Simulation summary

1. tetragonal RuIrO4 (I41md): MACE-MPA-0 (machine-learned potential) formation energy from the elements -1.06 eV/atom
2. ScZn2Ga (P4/mmm): DFT (PBEsol) formation energy from the elements -0.40 eV/atom
3. (111) cubic Co6BSn2 surface (Fm-3m), thickness t = 12.9 Å: SevenNet-0 (machine-learned potential) specific surface energy 1.38 J/m2
4. (001) orthorhombic HfCrP surface (Pnma), thickness t = 14.9 Å: DFT (PBEsol) work function 3.96 eV
5. tetragonal TaVMo6 (P4/mmm), neutral vanadium-on-molybdenum antisite (site 2 of 3), 32-site supercell, all Δμ = 0 relative to the elemental phases: r2SCAN meta-GGA formation energy E_f -0.12 eV
6. (110) orthorhombic WRhPt surface (Imm2), thickness t = 8.9 Å: r²SCAN+SOC (remark: doubtful: it includes the strain energy of another functional's geometry) specific surface energy 2.46 J/m2
7. orthorhombic In3PAs2 (Imm2): r2SCAN meta-GGA mean atomic volume 27.5 Å³/atom
8. tetragonal CaIr2Zn4 (I4/mmm), neutral iridium-site vacancy, 28-site supercell, all Δμ = 0 relative to the elemental phases: r2SCAN meta-GGA formation energy E_f 1.98 eV
9. (100) tetragonal LaYBC2 surface (I4mm), thickness t = 11.2 Å: HSE06 hybrid DFT (remark: doubtful: the cells may differ in a second way, such as a distortion that only some of them made, so their differences needn't come from the stated change) work function 3.68 eV
10. (100) orthorhombic Zn3SSeTe surface (Imm2), thickness t = 8.1 Å: DFT (PBEsol) computed minimum direct band gap 1.546 eV
11. trigonal ordered GaP0.5Sb0.5 (P3m1): DFT-LDA (remark: doubtful: it includes the strain energy of another functional's geometry) formation energy from the elements -0.18 eV/atom
12. orthorhombic Mg2Pd5Al (Pbam): r2SCAN meta-GGA mean atomic volume 14.9 Å³/atom